Computed values

formula  functional  remark  result
C diffusion along the Σ19 (116)[1-10] symmetric tilt grain boundary in bcc Mo  r²SCAN  this method missed its lab check  interstitial C migration energy along [1-10] 1.04 eV; interstitial C migration energy along [33-1] 3.42 eV
C diffusion in the Ir bulk  rev-vdW-DF2  the same calculation in r2SCAN missed its lab check  E_mig (interstitial C) 1.57 eV